DFT results

Crystal & Symmetry & System & Method & Remark & Result \\
\hline
CoNiCu$_{4}$ & R$\bar{3}$m & - & GGA-PBEsol & - & ΔE$_{f}$ 0.62 eV/atom \\
WMo$_{3}$Se$_{5}$Te$_{3}$ & P3m1 & - & AM05 & doubtful: it includes the strain energy of another functional's geometry & ΔE$_{f}$ -0.46 eV/atom \\
Ag$_{2}$TaNbO$_{6}$ & R$\bar{3}$ & - & LDA & - & electron effective mass m* 0.44 m_0 \\
Cs$_{2}$PbSnI$_{6}$ & P4/m & at 4 GPa & SevenNet-l3i5 (machine-learned potential) & - & average volume per atom 41.5 Å³ per atom \\